Computed values

Crystal & System & Theory & Remark & Bader charge of C (ground state) [e] & Bader charge of C (with the core hole, counting its charge) [e] & Adsorbate's gain of Bader electrons with the core hole (which overstates the charge transfer) & Range of the initial-state C 1s shifts over the like atoms (highest less lowest) [eV] \\
\hline
α-cristobalite SiO$_{2}$(101) surface with 2.4 OSi(CH3)3 and 2.4 OH groups per nm² & C atom (in C4H12N2Sn, which has no bond to the surface; bonded to 3 H and N; one of 4 alike) of reacted Sn(NMe2)4 (split into C4H12N2Sn (with no bond to the surface), C2H6N (on Si) and C3H9N (with CH3 from the slab, with no bond to the surface)), 0.61 nm⁻² coverage & r²SCAN on r²SCAN+rVV10 geometries & one of several forms of this termination; other products may be lower & 0.37 & -0.70 & 0.08 & 0.11 \\